Computed values

formula  symmetry  functional  density of states within about 0.4 eV of the Fermi energy [states/eV per atom]  largest on-site spin moment [Bohr magnetons]
CdMnSSe  R3m  GGA-PBEsol  0.182  4.130